Simulation summary

| crystal | symmetry | case | functional | remark | result |
|---|---|---|---|---|---|
| CsTlZn2Sb2 (11-20) | No. 164 | 9.0 Å film | HSE | - | computed energy band gap 1.18 eV |
| MoPt2 | No. 63 | neutral V(Pt), 36-atom cell | HSE | - | density of electronic states g(E) within roughly 0.4 eV on either side of the Fermi level 0.426 states/eV per atom |
| V2Pd3 | No. 139 | - | GGA-PBEsol | - | density of electronic states g(E) within roughly 0.2 eV on either side of the Fermi level 0.948 states/eV per atom; shear modulus (VRH average) 94.07 GPa; Hill-averaged Young's modulus 246.4 GPa; c11 400.1 GPa; c12 80.39 GPa; c13 164.0 GPa |
| HfZrPtSe6 | No. 8 | nanosheet, 2 layers | LDA | - | ionization potential 5.57 eV |
| Sc2Zr2O7 (010) | No. 12 | 4.4 Å film | HSE12 | - | computed energy band gap 5.50 eV |
| In2Te | P-3m1 | - | LDA | - | density of electronic states g(E) within roughly 0.2 eV on either side of the Fermi level 0.350 states/eV per atom; ⟨vF⟩ 8.924 10⁵ m/s |
| Ag2CdSiTe4 | No. 121 | - | MS-PBEl | - | computed energy band gap 0.52 eV |
| Sr4LiAg3Te4F4 | No. 121 | - | HSE | - | mixing enthalpy with respect to P4/nmm SrLiTeF and P4/nmm SrAgTeF -3.972 meV per atom |
| Ag2Al2S3Te | No. 5 | - | evGW0@r2SCAN | - | computed energy band gap 2.90 eV |
| tetragonal scheelite BiVO4 | I41/a | Ni substituting for Bi, 1 in 4 | PBEsol+DMFT | - | long-time d-shell moment in the paramagnet (maximum over sites) 1.841 μB; largest instantaneous d-shell magnetic moment 1.887 μB |
| SnSi2Ge3 | No. 6 | Ga(Si) (site 4 of 4), 25% Ga | r²SCAN | - | lattice parameter a 7.147 Å; b lattice parameter 3.988 Å; c-axis length 10.01 Å; ⟨d⟩ from the doped site to its 4 NNs 2.477 Å; per-atom volume change ΔV/V0 1.068 % |
| PbSe2 | I4/mcm | Lu substituting for Pb, 1 in 8 | HSE | doubtful: it includes the strain energy of another functional's geometry | substitution energy -2.76 eV |
| In4AlP2Sb3 | No. 1 | neutral V(Sb) (site 3 of 3), 30-atom cell | r²SCAN | - | mean outward displacement of first-shell atoms from the defect site -0.433 Å; maximum atomic displacement in the host lattice 0.818 Å |
| Mo3S2Se4 | - | nanosheet | LDA | doubtful | ionization potential 5.41 eV |
| fergusonite LuNbO4 | C2/c | Sb substituting for Lu, 1 in 4 | sX-LDA | - | computed maximum gap around the Fermi energy 3.294 eV; computed occupied-unoccupied gap 3.294 eV |
| NiAl5 (11-20) | No. 164 | 7.0 Å film | GGA-PBEsol | - | computed energy band gap 0.00 eV |
| HfNi4Al3 | P4/mmm | - | r2SCAN+SOC | - | density of electronic states g(E) within roughly 0.4 eV on either side of the Fermi level 0.501 states/eV per atom |
| Hf3ZrS7Te | No. 6 | neutral Zr(Hf) (next to 4 S), 24-atom cell, from the pure elements | r²SCAN | doubtful: it includes the strain energy of another functional's geometry | ΔEf -0.04 eV |
| ordered Hg0.6Zn0.4Te | No. 119 | - | MACE-MPA-0 (machine-learned potential) | - | atomic volume 34.0 A^3/atom |
| SrHI | - | Se(I) in a sheet, 1 in 8 | GGA-PBEsol | - | EA 5.69 eV |
| AuCu8 | - | (101) film, about 10 Å thick ({311} on the underlying cubic axes), with Mn for the outermost Cu | GGA-PBEsol | - | average nearest-neighbor distance ⟨dNN⟩ 2.496 Å; thickness d from the bottommost to the topmost atom 8.842 Å; distance from a substituted site to the nearest host atom in the film 2.463 Å |
| In4SnTe5 (100) | No. 139 | 8.8 Å film | HSE | - | WF 4.48 eV |
| HfZrSbAs (11-20) | No. 187 | 3.9 Å film | HSE | - | WF 4.57 eV |
| Y3ScAg2 | No. 123 | - | GGA-PBEsol | - | density of electronic states g(E) within roughly 0.2 eV on either side of the Fermi level 1.016 states/eV per atom; shear modulus (VRH average) 30.05 GPa; Hill-averaged Young's modulus 77.64 GPa; c11 98.38 GPa; c12 44.13 GPa; c13 49.29 GPa |